According to r2SCAN, the lithium europium aluminum fluoride LiEuAlF6 (space group P-31c) (remark: the magnetic order is undecided) has a largest atomic moment of 6.78 μB, a magnetisation of 0.71 T and a lead of parallel spins over the best other order of 0.0 meV per magnetic atom.
According to r²SCAN linear response, Monte Carlo, the strontium chromium ruthenium oxide Sr2CrRuO6 (space group Cmc2_1) (transition: Curie) has a Curie temperature by linear response of 642 K.